{"formula": "BaSrZn2O4", "sg": "Pmn21, No. 31", "xc": "r2SCAN+D4", "remark": "doubtful: it includes the strain energy of another functional's geometry", "energy of mixing from SrZnO2 and BaZnO2 in the Pnma structure [meV/atom]": 12.39}